{"compound": "monoclinic AgCuAsP3", "space_group": "P21/c", "system": "temperature: 600, bands: hse06, carriers: holes, doping: 19", "method": "perturbation theory (r2SCAN)", "optical dielectric constant (AMSET input)": 15.7}
{"compound": "tetragonal MgSb2", "space_group": "I4122", "system": "temperature: 900, bands: hse06, carriers: electrons, doping: 19", "method": "perturbation theory (r2SCAN)", "optical dielectric constant (AMSET input)": 13.8}
{"compound": "BeZnSb4", "space_group": "P41", "system": "temperature: 600, bands: hse06, carriers: electrons, doping: 19", "method": "perturbation theory (r2SCAN)", "optical dielectric constant (AMSET input)": 12.5}
{"compound": "orthorhombic ordered Cd0.5Zn0.5Sb", "space_group": "Pca21", "system": "temperature: 600, bands: hse06, carriers: holes, doping: 19", "method": "perturbation theory (r2SCAN)", "optical dielectric constant (AMSET input)": 21.5}
{"compound": "rhombohedral ordered Sn0.5Ge0.5Te", "space_group": "R3m", "system": "temperature: 600, bands: hse06, carriers: electrons, doping: 19", "method": "perturbation theory (r2SCAN)", "optical dielectric constant (AMSET input)": 32.5}
{"compound": "tetragonal CdSbP", "space_group": "P4122", "system": "temperature: 600, bands: hse06, carriers: electrons, doping: 19", "method": "perturbation theory (r2SCAN)", "optical dielectric constant (AMSET input)": 13.4}
{"compound": "CuAu-ordered silver indium disulfide", "system": "temperature: 600, bands: hse06, carriers: holes, doping: 19", "method": "perturbation theory (r2SCAN)", "optical dielectric constant (AMSET input)": 6.7}
{"compound": "monoclinic ordered Sn0.75Ge0.25Se", "space_group": "Pm", "system": "temperature: 900, bands: hse06, carriers: electrons, doping: 19", "method": "perturbation theory (r2SCAN)", "optical dielectric constant (AMSET input)": 14.7}
{"compound": "tetragonal Zn2BaN2", "space_group": "I41/amd", "system": "temperature: 600, bands: hse06, carriers: holes, doping: 19", "method": "perturbation theory (r2SCAN)", "optical dielectric constant (AMSET input)": 5.9}
{"compound": "monoclinic In2KCsSb8", "space_group": "P2", "system": "temperature: 600, carriers: electrons, doping: 19", "method": "r2SCAN", "optical dielectric constant (AMSET input)": 10.7}
{"compound": "tetragonal La2CaTe4", "space_group": "I-42d", "method": "perturbation theory (r2SCAN)", "optical dielectric constant (AMSET input)": 9.6}
{"compound": "AgHg2AlTe4", "space_group": "Pc", "system": "temperature: 300, bands: hse06, carriers: electrons, doping: 19", "method": "perturbation theory (r2SCAN)", "optical dielectric constant (AMSET input)": 9.8}